Simulation summary

Formula  Symmetry  Case  Theory  Remark  Result
SrBi2Te4  No. 166  -  r2SCAN  -  ε∞ 13.68
Zr6ReSb2  No. 189  wavelength: 633, thickness: 10  PBEsol, from the optical spectrum  -  ωp,intra 2.62 eV
RbCaI3  No. 221  -  r2SCAN  -  calculated energy gap 4.09 eV
GdThRu6B4  Pmmm  -  r2SCAN  the magnetic order is undecided  maximum on-site magnetic moment 7.09 Bohr magnetons; volume magnetization μ0M 0.00 T; absolute value of the spin polarization at EF 0.0 %; ferromagnetic stabilization energy relative to the lowest competing magnetic order -2 meV per magnetic atom
ThTeSe  No. 62  -  HSE06  -  calculated lowest direct bandgap 0.53 eV
Ac3Ir  No. 62  -  r2SCAN  -  density ρ 9.98 g/cc; ΔE vs. competing phases 19 meV atom⁻¹; cohesive energy (E_coh) 4.91 eV/atom; DOS at EF 0.94 per eV per atom
LiGaAl  No. 63  wavelength: 250, thickness: 10  PBE, from the optical spectrum  -  ωp,intra 7.23 eV
K2AgBiCl6  R3  -  r2SCAN+rVV10  -  mean atomic volume 28.7 Å3/atom